At the r²SCAN level, Al<sub>6</sub>CuPd<sub>3</sub>Fe<sub>2</sub>(11-20) surface [P-3m1] shows a surface energy per unit area of 1.46 J/m^2. At the r²SCAN level, the (112) surface of Ca2RuNbO7 [Ima2] shows a surface energy per unit area of 1.11 J/m^2. According to r²SCAN, the (001) surface of ScNi2Pd4 [Cmmm] has a surface energy per unit area of 1.83 J/m^2. At the r2SCAN+rVV10 level, the (011) surface of Sr2MgP2 [Cmc21] (remark: may be polar) shows a surface energy per unit area of 0.92 J/m^2. At the r²SCAN level, wolframite-type indium vanadate(110) surface [P2/c] shows a surface energy per unit area of 0.94 J/m^2. According to r²SCAN, In<sub>3</sub>Na(211) surface [Pm-3m] has a surface energy per unit area of 0.43 J/m^2. According to r²SCAN, the (111) surface of antiperovskite Mn3CuN [Pm-3m] has a surface energy per unit area of 1.93 J/m^2. At the r2SCAN+rVV10 level, Bi<sub>4</sub>CaSr<sub>2</sub>RaFr<sub>4</sub>(011) surface [Pmn2<sub>1</sub>] (remark: may be polar) shows a surface energy per unit area of 0.44 J/m^2.